| formula | space group | theory | electron DP constant [eV] |
|---|---|---|---|
| BaY2Te4 | Pnma | strained cells' levels (r2SCAN, without spin-orbit coupling) | 3.0 |
| RbZn4P3 | No. 123 | strained cells' levels (r2SCAN, without spin-orbit coupling) | 6.1 |
| Ag2InGaO4 | No. 164 | strained cells' levels (r2SCAN, without spin-orbit coupling) | 6.7 |
| BaSnGe3O9 | No. 188 | strained cells' levels (r2SCAN, without spin-orbit coupling) | 4.6 |